Computed values

compound & symmetry & system & method & remark & result \\
\hline
NaLiZn3Te4 & F-43m & 2 + 2 superlattice & PBE & - & directionally averaged hole effective mass (harmonic mean) 0.246 m_0 \\
triclinic ordered Mg0.5Zn0.5SiS3 & No. 1 & 2 + 2 superlattice & PET-OMAD-S+D3(BJ) (machine-learned potential) & - & cell volume per atom 20 Å³ per atom \\
monoclinic ordered PtGe0.25Si0.75 & No. 6 & - & PBE & - & cell volume per atom 16 Å³ per atom \\
hexagonal YAgMg & No. 194 & - & LDA & - & D(E) averaged from about 0.4 eV below to about 0.4 eV above E_F 0.798 states/eV per atom \\
In3PAs2 & Imm2 & - & PBEsol & doubtful & elastic-constant Debye temperature T_D 249.6 K \\
GeC & - & sheet, two layers, parallel, C over C & GFN1-xTB (tight binding) & - & theoretical minimum direct band gap 1.998 eV \\
PdPtNi2Ge4 & Pm & 1 + 1 superlattice & PBE & - & cell volume per atom 15 Å³ per atom \\
tetragonal ordered ZnS0.5Te0.25Se0.25 & No. 115 & 1 + 1 superlattice & LAK & - & theoretical energy band gap 2.0 eV \\
orthorhombic ordered ZnSe0.5Te0.5 & No. 31 & - & optB88-vdW & - & E_f -0.5 eV per atom \\
Cr2S2Se & - & sheet & PBE+D3(BJ) & doubtful: the cells may be in different spin or electronic states, so their differences needn't come from the stated change & D(E) averaged from about 0.2 eV below to about 0.2 eV above E_F 0.733 states/eV per atom; spin polarisation in the vicinity of the Fermi level 53.71 %; largest atomic spin magnetic moment 2.925 μ_B \\
TiGeO4 & I-4m2 & 1 + 1 superlattice & r²SCAN & - & cell volume per atom 11 Å³ per atom \\
trigonal ordered Mo0.5W0.5SiC2 & No. 156 & 1 + 1 superlattice & r²SCAN & - & D(E) averaged from about 0.4 eV below to about 0.4 eV above E_F 0.391 states/eV per atom \\
InSe (indium(II) selenide) & - & 2D form, two layers, turned 180°, Se over a hollow & HSE06 & - & ionization potential 6.0 eV \\
GaS (gallium monosulfide) & - & 2D form & LDA (VWN) & - & theoretical minimum direct band gap 2.593 eV \\
trigonal ordered Cd0.25Hg0.25Zn0.5S & No. 156 & 2 + 2 superlattice & Stillinger-Weber (force field) & - & cell volume per atom 22 Å³ per atom \\
tetragonal BaCdAsF & No. 129 & - & PBE & - & directionally averaged hole effective mass (harmonic mean) 0.373 m_0 \\
ordered In0.5Ga0.5Se & - & 2D form, two layers, turned 180°, Se over In & r2SCAN+rVV10 & doubtful & ionization potential 6.1 eV \\
monoclinic ordered Ga0.5Al0.5As0.75Sb0.25 & No. 5 & - & GW (G0W0@PBE) & - & theoretical energy band gap 1.4 eV \\
WS2 & - & sheet, two layers, parallel, S over S & LAK & - & theoretical minimum direct band gap 2.124 eV \\
hexagonal PdPtBiSn & No. 187 & 2 + 2 superlattice & PET-OMAD-S (machine-learned potential) & - & cell volume per atom 21 Å³ per atom \\
BiSbSTe2 & - & 2D form, two layers, parallel, Te over Te & HSE06 & - & theoretical energy band gap 0.8 eV \\
trigonal ordered Sc0.5Al0.25Ga0.25N & No. 156 & 1 + 1 superlattice & PET-OMAD-S (machine-learned potential) & - & G_VRH 61.91 GPa; E_VRH 164.3 GPa; C11 258.4 GPa; C12 118.0 GPa; C13 119.1 GPa; C33 203.0 GPa \\
La2SbF2Cl & P4mm & - & PBE & - & E_f -2.7 eV per atom \\
GaAlSe3 & Cc & - & LDA & doubtful: it includes the strain energy of another functional's geometry & E_f -0.6 eV per atom \\